Computed values

When oxygen vacancy with incorporated nitrogen near the interface between amorphous HfO$_{2}$ and the amorphous In$_{3}$GaZn$_{2}$O$_{8}$ beneath it (a-In$_{3}$GaZn$_{2}$O$_{8}$ side of interface 2, d = 0.5 Å) is calculated with HSE06 (remark: one site in one model; the glass itself may hold the carrier; includes a wider rearrangement of the stack; this method missed its lab check), the transition level above valence band of amorphous In3GaZn2O8 (+1/-1) is 2.22 eV.

We ran HISS on a-Al$_{2}$O$_{3}$/a-In$_{3}$GaZn$_{2}$O$_{8}$ interface with a nearby oxygen vacancy (a-In$_{3}$GaZn$_{2}$O$_{8}$ side of interface 1, d = 0.4 Å) (remark: one site in one model; a metastable level in HSE06; the glass itself may hold the carrier; the same calculation in HSE06 missed its lab check) and found that its transition level above valence band of amorphous In3GaZn2O8 (+1/0) is 2.55 eV.